Simulation summary

formula  experiment  method  calculated band gap [eV]
w-BN  BN (phase not stated): band gap 6.4 eV (300 K, indirect)  WC+SOC  5.01